Formula	Symmetry	Functional	Remark	Result
yttrium zirconate (Y2Zr2O7)	C2/m, no. 12	r2SCAN	-	optical dielectric constant 3.54; ε_ionic 7.21; refraction index 1.88; birefringence δ 0.058; sub-bandgap reflectance 0.093; high-frequency polarizability α_∞ 19.6 Å³ per formula unit
barium hexafluorophosphate (Ba(PF6)2)	P-4m2, no. 115	r2SCAN and r2SCAN+rVV10	-	optical dielectric constant 1.83; ε_ionic 2.07; refraction index 1.35; birefringence δ 0.004; sub-bandgap reflectance 0.023; high-frequency polarizability α_∞ 11.5 Å³ per formula unit
Cu3TaTe2Se2	Cmm2, no. 35	r2SCAN and r2SCAN+rVV10	-	optical dielectric constant 7.83; ε_ionic 0.28; refraction index 2.80; birefringence δ 0.110; sub-bandgap reflectance 0.224; high-frequency polarizability α_∞ 31.7 Å³ per formula unit
lithium strontium orthophosphate (LiSrPO4)	P6_1, no. 169	r2SCAN	-	optical dielectric constant 2.62; ε_ionic 5.07; refraction index 1.62; birefringence δ 0.008; sub-bandgap reflectance 0.056; high-frequency polarizability α_∞ 7.41 Å³ per formula unit
AuP2O6	C2/c	HSE06	-	optical dielectric constant 2.83; refraction index 1.68; birefringence δ 0.240; sub-bandgap reflectance 0.065; high-frequency polarizability α_∞ 11.7 Å³ per formula unit
antifluorite dirubidium telluride	Fm-3m, no. 225	r2SCAN and r2SCAN+rVV10	-	optical dielectric constant 3.21; ε_ionic 2.11; refraction index 1.79; birefringence δ 0.000; sub-bandgap reflectance 0.081; high-frequency polarizability α_∞ 15.4 Å³ per formula unit
CaYAl3O7	P2_1, no. 4	HSE06	-	optical dielectric constant 2.97; refraction index 1.72; birefringence δ 0.010; sub-bandgap reflectance 0.070; high-frequency polarizability α_∞ 14.1 Å³ per formula unit
AgTaO3	P4/mbm	r2SCAN	has imaginary modes	optical dielectric constant 5.99; refraction index 2.45; birefringence δ 0.013; sub-bandgap reflectance 0.176; high-frequency polarizability α_∞ 9.06 Å³ per formula unit; maximum polar-mode LO frequency ω_LO 789 cm⁻¹
Sn(BF4)2	C2/m	r2SCAN and r2SCAN+rVV10	has imaginary modes	optical dielectric constant 2.41; refraction index 1.55; birefringence δ 0.051; sub-bandgap reflectance 0.047; high-frequency polarizability α_∞ 9.76 Å³ per formula unit; maximum polar-mode LO frequency ω_LO 1199 cm⁻¹
Nd2Ta2O7Cl2	C2/m	HSE06	-	optical dielectric constant 4.27; refraction index 2.07; birefringence δ 0.060; sub-bandgap reflectance 0.121; high-frequency polarizability α_∞ 23.8 Å³ per formula unit
Y2ZnRhO6	P21/c	PBEsol+U	-	optical dielectric constant 8.79; ε_ionic 14.3; refraction index 2.96; birefringence δ 0.371; sub-bandgap reflectance 0.246; high-frequency polarizability α_∞ 19.4 Å³ per formula unit
disodium tetrafluoroberyllate (Na2BeF4)	P2_1/c, no. 14	r2SCAN	-	optical dielectric constant 1.75; ε_ionic 2.75; refraction index 1.32; birefringence δ 0.003; sub-bandgap reflectance 0.019; high-frequency polarizability α_∞ 4.06 Å³ per formula unit